With vdW-DF3-opt1, we obtain for C3H12GaN in R3m (at 8 GPa) (remark: without LO-TO splitting) a highest Γ-point phonon frequency of 3061 cm^-1.

With r2SCAN, we obtain for orthorhombic Mn<sub>2</sub>Li<sub>3</sub>Au<sub>3</sub> in #47 (remark: not the ground state; without LO-TO splitting) a highest Γ-point phonon frequency of 411 cm^-1.

Calculations on GaAl3P3Bi in R3m with GFN1-xTB (tight binding) (remark: without LO-TO splitting) yield a highest Γ-point phonon frequency of 337 cm^-1.

With SevenNet-l3i5 (machine-learned potential), we obtain for Ti3Ga5 in Pmmm (remark: without LO-TO splitting) a highest Γ-point phonon frequency of 274 cm^-1.

Calculations on orthorhombic MgSn<sub>2</sub>ZnTe<sub>4</sub> in #25 with PET-OMAD-S (machine-learned potential) (remark: without LO-TO splitting) yield a highest Γ-point phonon frequency of 255 cm^-1.

Calculations on monoclinic Sn<sub>5</sub>Si<sub>4</sub>C<sub>3</sub> in #6 with PET-OMat-S (machine-learned potential) (remark: without LO-TO splitting) yield a highest Γ-point phonon frequency of 807 cm^-1.

Calculations on ScBi3Se2Te4 in Imm2 with PET-MAD-S 1.6 (machine-learned potential) (remark: without LO-TO splitting) yield a highest Γ-point phonon frequency of 228 cm^-1.

Calculations on cubic Sc<sub>3</sub>GeN in #221 with HSE12 (remark: without LO-TO splitting) yield a highest Γ-point phonon frequency of 555 cm^-1.

With PET-OMAD-S (machine-learned potential), we obtain for InGaAl5Sb7 in R3m, No. 160 (remark: without LO-TO splitting) a highest Γ-point phonon frequency of 325 cm^-1.

Calculations on monoclinic Cd<sub>2</sub>SnGeP<sub>2</sub>Bi<sub>2</sub> in #5 with PET-OMat-S (machine-learned potential) (remark: without LO-TO splitting) yield a highest Γ-point phonon frequency of 296 cm^-1.

Calculations on trigonal SrAg<sub>2</sub>Te<sub>2</sub> in #164 with MACE-MPA-0 (machine-learned potential) (remark: without LO-TO splitting) yield a highest Γ-point phonon frequency of 116 cm^-1.

With LDA, we obtain for rhombohedral GaBPAs in #160 (+2.4% biaxial strain in the (0001) plane) (remark: without LO-TO splitting) a highest Γ-point phonon frequency of 720 cm^-1.

Calculations on triclinic Mg<sub>3</sub>ZnPb<sub>2</sub>S<sub>4</sub>Se<sub>2</sub> in #1 with PET-OMAD-S (machine-learned potential) (remark: without LO-TO splitting) yield a highest Γ-point phonon frequency of 374 cm^-1.

With MACE-MPA-0 (machine-learned potential), we obtain for SrMgO4 in C2 (remark: without LO-TO splitting) a highest Γ-point phonon frequency of 830 cm^-1.

Calculations on monoclinic RhCu<sub>5</sub> in #10 with r2SCAN (remark: without LO-TO splitting) yield a highest Γ-point phonon frequency of 274 cm^-1.

Calculations on trigonal ordered Hg<sub>0.25</sub>Zn<sub>0.75</sub>S in #156 (+2% biaxial strain in the (0001) plane) with PBEsol (remark: without LO-TO splitting) yield a highest Γ-point phonon frequency of 330 cm^-1.